First-principles data

gas-phase dissociative ionization e⁻ + SnH2(vinyl) → SnH2 + C2H3⁺ + 2 e⁻ by ωB97M-V//ωB97X-D3(BJ) (remark: not checked against measurements) -> 0 K thermochemical limit for the reaction 10.52 eV
gas-phase electron-impact dissociative ionization MoF₅(OH) + e⁻ → F⁺ + MoF₄(OH) + 2e⁻ by r2SCAN-D4//ωB97X-D3(BJ) (remark: not checked against measurements) -> 0 K thermochemical limit for the reaction 21.45 eV
the gas-phase dissociative ionization e⁻ + MoCpBr → MoCp⁺ + Br + 2 e⁻ by CCSD(T)//ωB97X-D3(BJ) (remark: not checked against measurements) -> 0 K thermochemical limit for the reaction 10.56 eV
gas-phase ion-pair production with cation rearrangement (e⁻ + CF₃CH₂OH → OCH₂CF₃⁺ + H⁻ + e⁻), parent molecule: 2,2,2-trifluoroethanol by PBE0-D3(BJ)//ωB97X-D3(BJ) (remark: not checked against measurements) -> 0 K thermochemical limit for the reaction 11.68 eV
gas-phase ion-pair formation e⁻ + AcOMe → CH3C(O)OCH2⁺ + H⁻ + e⁻, parent molecule: methyl acetate by CCSD(T)//ωB97X-D3(BJ) (remark: not checked against measurements) -> 0 K thermochemical limit for the reaction 10.64 eV
gas-phase dissociative ionization e⁻ + Si(nBu)Cl3 → SiCl3⁺ + nBu + 2 e⁻ by PBE0-D3(BJ)//ωB97X-D3(BJ) (remark: not checked against measurements) -> 0 K thermochemical limit for the reaction 11.70 eV
gas-phase dissociative electron attachment e⁻ + SnH(OMe)3 → SnH(OMe)2⁻ + OCH3 by B2GP-PLYP-D3(BJ)//ωB97X-D3(BJ) (remark: not checked against measurements) -> 0 K thermochemical limit for the reaction 0.74 eV
gas-phase dissociative ionization e⁻ + SiPhCl3 → SiCl3 + Ph⁺ + 2 e⁻ by B2GP-PLYP-D3(BJ)//ωB97X-D3(BJ) (remark: not checked against measurements) -> 0 K thermochemical limit for the reaction 12.59 eV
reaction GeH₂(OH)(g) + e⁻ → GeH(OH)(g) + H⁻(g) by PBE0-D3(BJ)//ωB97X-D3(BJ) (remark: not checked against measurements) -> 0 K thermochemical limit for the reaction 1.23 eV
gas-phase dissociative electron attachment e⁻ + BCl3(NCMe) → BCl2(NCMe)⁻ + Cl, NCMe: acetonitrile by r2SCAN-D4//ωB97X-D3(BJ) (remark: not checked against measurements) -> 0 K thermochemical limit for the reaction 2.02 eV
the gas-phase dissociative electron attachment e⁻ + IrCp(CO)(PH3) → Ir(CO)(PH3)⁻ + Cp by ωB97M-V//ωB97X-D3(BJ) (remark: not checked against measurements) -> 0 K thermochemical limit for the reaction 2.96 eV
electron-induced ion-pair dissociation of gaseous W(CO)₂(NH₃) into NH₃⁺ and W(CO)₂⁻ by B2GP-PLYP-D3(BJ)//ωB97X-D3(BJ) (remark: not checked against measurements) -> 0 K thermochemical limit for the reaction 9.97 eV
the gas-phase dissociative electron attachment e⁻ + Sn(NMe2)3 → Sn(NMe2)2 + NMe2⁻ by PBE0-D3(BJ)//ωB97X-D3(BJ) (remark: not checked against measurements) -> 0 K thermochemical limit for the reaction 0.41 eV
gas-phase dissociative electron attachment e⁻ + ZnMe(CH2Ph) → ZnMe + CH2Ph⁻ by PBE0-D3(BJ)//ωB97X-D3(BJ) (remark: not checked against measurements) -> 0 K thermochemical limit for the reaction 1.68 eV
gas-phase electron-impact dissociative ionization WO₂(OH) + e⁻ → O⁺ + WO(OH) + 2e⁻ by r2SCAN-D4//ωB97X-D3(BJ) (remark: not checked against measurements) -> 0 K thermochemical limit for the reaction 21.11 eV
dissociative electron attachment to gas-phase CF₃CHO yielding CF₃CO⁻ + H, parent molecule: trifluoroacetaldehyde by CCSD(T)//ωB97X-D3(BJ) (remark: not checked against measurements) -> 0 K thermochemical limit for the reaction 2.35 eV
gas-phase electron-impact dissociative ionization SnFI₂ + e⁻ → F⁺ + SnI₂ + 2e⁻ by r2SCAN-D4//ωB97X-D3(BJ) (remark: not checked against measurements) -> 0 K thermochemical limit for the reaction 20.85 eV
reaction MgBr(NH₂)(g) + e⁻ → MgBr⁺(g) + NH₂(g) + 2e⁻ by B2GP-PLYP-D3(BJ)//ωB97X-D3(BJ) (remark: not checked against measurements) -> 0 K thermochemical limit for the reaction 11.10 eV
dissociative electron attachment to gas-phase WOF₂ yielding WF₂⁻ + O by B2GP-PLYP-D3(BJ)//ωB97X-D3(BJ) (remark: not checked against measurements; a ground state's spin is unsure) -> 0 K thermochemical limit for the reaction 6.66 eV
the gas-phase dissociative ionization e⁻ + AlMePh → AlMe⁺ + Ph + 2 e⁻ by B2GP-PLYP-D3(BJ)//ωB97X-D3(BJ) (remark: not checked against measurements) -> 0 K thermochemical limit for the reaction 10.09 eV
the gas-phase dissociative ionization e⁻ + RuBr4 → RuBr3⁺ + Br + 2 e⁻ by PBE0-D3(BJ)//ωB97X-D3(BJ) (remark: not checked against measurements; a ground state's spin is unsure) -> 0 K thermochemical limit for the reaction 11.12 eV
dissociative ionization of gaseous C₅F₁₀O by electron impact to give (CF₃)₂CFCO + CF₃⁺ + 2 e⁻, parent molecule: perfluoro(3-methyl-2-butanone) by PBE0-D3(BJ)//ωB97X-D3(BJ) -> 0 K thermochemical limit for the reaction 12.35 eV
the gas-phase ion-pair formation e⁻ + MoCl5(SH) → MoCl4(SH)⁺ (as loosely held pieces) + Cl⁻ + e⁻ by B2GP-PLYP-D3(BJ)//ωB97X-D3(BJ) (remark: not checked against measurements) -> 0 K thermochemical limit for the reaction 5.64 eV
reaction AlFBr(g) + e⁻ → AlBr(g) + F⁻(g) by PBE0-D3(BJ)//ωB97X-D3(BJ) (remark: not checked against measurements) -> 0 K thermochemical limit for the reaction 1.40 eV
gas-phase electron-impact dissociative ionization RuO₂Br + e⁻ → O⁺ + RuOBr + 2e⁻ by r2SCAN-D4//ωB97X-D3(BJ) (remark: not checked against measurements; a ground state's spin is unsure) -> 0 K thermochemical limit for the reaction 19.04 eV
gas-phase ion-pair formation e⁻ + SiF3(acac) → SiF3⁻ + acac⁺ (rearranged) + e⁻, acac: acetylacetonato by PBE0-D3(BJ)//ωB97X-D3(BJ) (remark: not checked against measurements) -> 0 K thermochemical limit for the reaction 10.69 eV
gas-phase dissociative ionization e⁻ + nBu → C2H5⁺ + C2H4 + 2 e⁻, parent molecule: butyl radical by CCSD(T)//ωB97X-D3(BJ) (remark: not checked against measurements) -> 0 K thermochemical limit for the reaction 9.00 eV
the gas-phase ion-pair formation e⁻ + RuEt → Ru⁻ + C2H5⁺ + e⁻ by ωB97M-V//ωB97X-D3(BJ) (remark: not checked against measurements; a species has a lower, rearranged form; an atom's spin-orbit lowering may be too small) -> 0 K thermochemical limit for the reaction 9.19 eV
gas-phase dissociative electron attachment e⁻ + SiH2(NHMe2) → SiH2⁻ + HNMe2 by ωB97M-V//ωB97X-D3(BJ) (remark: not checked against measurements) -> 0 K thermochemical limit for the reaction 0.41 eV
gas-phase ion-pair formation e⁻ + MgMe(OH) → MgMe⁺ + OH⁻ + e⁻ by B2GP-PLYP-D3(BJ)//ωB97X-D3(BJ) (remark: not checked against measurements) -> 0 K thermochemical limit for the reaction 9.57 eV
the gas-phase dissociative ionization e⁻ + Ru(PhEt)(C4H6) → Ru(PhEt)⁺ + 1,3-C4H6 + 2 e⁻, PhEt: ethylbenzene, ligand: butadiene by ωB97M-V//ωB97X-D3(BJ) (remark: not checked against measurements) -> 0 K thermochemical limit for the reaction 9.40 eV
the gas-phase dissociative ionization e⁻ + WOS2 → WOS⁺ + S + 2 e⁻ by r2SCAN-D4//ωB97X-D3(BJ) (remark: not checked against measurements) -> 0 K thermochemical limit for the reaction 13.12 eV